DFT results

Q: What does r²SCAN give for trigonal Ti4Si2CN [P-3m1, No. 164]?
A: The formation energy is -1.1 eV/atom.

Task: estimate the mBEEF result for cubic YZnAl4 [F-43m, No. 216].
Answer: formation energy -0.1 eV/atom

Q: What does r²SCAN give for MgY2SiSe6 [R-3]?
A: The formation energy is -1.4 eV/atom.

Task: estimate the r²SCAN result for trigonal MgCo2Zn3Si2 [P3m1, No. 156].
Answer: formation energy -0.2 eV/atom

Q: What does PBEsol give for orthorhombic TiCo2NiAl2 [Amm2, No. 38]?
A: The formation energy is -0.6 eV/atom.

Task: estimate the PBEsol result for orthorhombic MgSbF5 [Immm, No. 71].
Answer: formation energy -2.8 eV/atom

Q: What does HSE06 give for monoclinic NbCo3NiAg [Cm, No. 8] (ordered Cm structure with 33% unlike-atom pairs) (remark: doubtful: it includes the strain energy of another functional's geometry)?
A: The formation energy is 0.1 eV/atom.

Q: What does MACE-MPA-0 (machine-learned potential) give for monoclinic ScCr5 [C2/m, No. 12]?
A: The formation energy is 0.2 eV/atom.